Simulation summary

We ran r2SCAN on Sn₅Ba in Immm and found that its heat of formation is -0.29 eV atom⁻¹.
When RbSb₃Se₅ in Pnma is calculated with r²SCAN+rVV10, the heat of formation is -0.51 eV atom⁻¹.
When InZn₃Pd₂ in P6/mmm is calculated with r2SCAN, the heat of formation is -0.36 eV atom⁻¹.
When ScGeNbO₆ in P4₂nm is calculated with r2SCAN, the heat of formation is -2.78 eV atom⁻¹.